Calculated properties

formula; theory; remark; result
CH3_Se defect in free-standing single-layer 2H-WSe2; hybrid DFT (HSE06); "the same atoms are lower as another defect; not checked against measurements"; formation energy when neutral (from graphite, H2 gas and solid Se) 3.16 eV
W_Mo–V_S complex in free-standing monolayer 2H-MoS2; hybrid DFT (HSE06); not checked against measurements; formation energy when neutral (from bcc W, bcc Mo and α-S) 3.08 eV
Fe on W's site in free-standing monolayer 2H-WS2; r²SCAN+rVV10; not checked against measurements; formation energy when neutral (from bcc Fe and bcc W) 3.30 eV
C on B's site beside C on N's site in free-standing monolayer h-BN; r²SCAN+rVV10; "a lower bound, as the guest's own compounds aren't counted; not checked against measurements"; "formation energy when neutral (B-rich, with C from graphite) 2.26 eV; formation energy when neutral (N-rich, with C from graphite) 2.26 eV"
Sb-for-Mo substitution in a freestanding 2H-phase MoTe2 monolayer; hybrid DFT (HSE06); not checked against measurements; formation energy when neutral (from solid Sb and bcc Mo) 3.67 eV